Simulation summary

Q: What does rev-vdW-DF2+SOC give for GeMnSnTe₄ (space group No. 8) (remark: doubtful: it includes the strain energy of another functional's geometry)?
A: The energy of mixing from Sn2MnTe4 and Ge2MnTe4 in the C2/m structure is 4.941 meV/atom.